Calculated properties

We ran HSE06 on a nickel interstitial in cubic boron phosphide (remark: a lower state may be missing; this method missed its lab check on levels) and found that its zero-phonon line energy E_ZPL for capture of an electron by the defect with charge +1 is 1.72 eV, its relaxation energy for electron capture in charge state +1 is 0.08 eV, its photoluminescence peak energy for radiative recombination of a conduction-band electron with the defect in charge state +1 is 1.65 eV and its photoluminescence linewidth at room temperature for recombination of a conduction-band electron with the defect in charge state +1 is 0.15 eV.
When a zinc interstitial in α-arsenic telluride is calculated with r²SCAN+rVV10 with HSE06 band edges (remark: a lower state may be missing; this method missed its lab check on levels), the zero-phonon line energy E_ZPL for capture of an electron by the defect with charge +1 is 0.54 eV, the relaxation energy for electron capture in charge state +1 is 0.26 eV, the mean phonon energy E_ph for capture of an electron by the +1 charge state is 11 meV, the Huang–Rhys factor (lower bound) for electron capture in the +1 charge state is 23.3, the classical activation energy for non-radiative electron capture by a centre of charge +1 is 0.08 eV and the photoluminescence linewidth at room temperature for recombination of a conduction-band electron with the defect in charge state +1 is 0.27 eV.
When a boron interstitial in B-tantalum pentoxide is calculated with r²SCAN with HSE06 band edges + a polaron self-interaction correction (remark: a lower state may be missing), the zero-phonon line for hole capture in charge state +2 is 3.96 eV, the lattice reorganization energy λ (h⁺ capture, initial q = +2) is 0.82 eV, the average phonon energy for hole capture in charge state +2 is 90 meV, the lower limit on the Huang–Rhys factor for hole capture by a center of charge +2 is 9.1, the crossing-point barrier for nonradiative multiphonon hole capture by the center in charge state +2 is 3.02 eV and the emission FWHM at room temperature for hole capture in charge state +2 is 0.66 eV.
When S on O's site in HfZrO4 [P21] (an ordered alloy, on the 2a site with 2 Zr + 1 Hf + 1 O neighbours at a mean 2.21 Å) is calculated with r²SCAN with HSE06 band edges, the zero-phonon line energy E_ZPL for capture of an electron by the defect with charge +2 is 3.55 eV, the relaxation energy for electron capture in charge state +2 is 2.60 eV, the mean phonon energy E_ph for capture of an electron by the +2 charge state is 42 meV, the Huang–Rhys factor (lower bound) for electron capture in the +2 charge state is 62.1, the classical activation energy for non-radiative electron capture by a centre of charge +2 is 0.09 eV and the photoluminescence linewidth at room temperature for recombination of a conduction-band electron with the defect in charge state +2 is 0.95 eV.